Calculated properties

At the r²SCAN+rVV10 level, the reaction Mg* + BF3(g) → [1 B in Mg's place, with 1 F adsorbed]* + MgF2(g) at a top Mg atom (originally bonded to 5 O) on clean MgO(100) surface (1.41 nm² cell) (remark: not checked against measurements) shows a reaction energy of the conversion of 3.16 eV.
According to DFT-PBEsol, a single Ir adatom at a B step (with a triangular microfacet), with Mn in every second site of its edge, of Ir(111) (remark: the same calculation in r2SCAN+rVV10 missed its lab check on metal adatoms; the adatom is metastable, as it's lower once it enters or rearranges the surface; the added element's arrangement is assumed) has an adsorption energy at the step's foot, from the free atom (negative if bound) of -7.250 eV.
At the DFT-PBEsol level, the band of the bend of OH bonded to two Hf (the 3rd highest in wavenumber of 4 such; one mode per cell) at the reacting site after the step O-H* + WF6 → O-WF5* + HF on hydroxylated m-HfO2(-111) surface (OH coverage: 2.3 nm⁻² terminal, 2.3 nm⁻² bridging) (1.3 nm² cell) (remark: not checked against measurements; the product may have lower forms; less sure, as it couples to atoms that were held; rough, from few k-points) shows an infrared intensity (per cell, summed over both in-plane directions) of 250 km/mol.
According to ωB97X-D3(BJ), the gas-phase reaction HfCl4 + HI → HfCl3I + HCl has an activation entropy at 298 K and 1 bar (from separated reactants, singlet path) of -133.4 J/(mol K) and a zero-point contribution to the activation enthalpy (from separated reactants, singlet path) of -2.6 kJ/mol.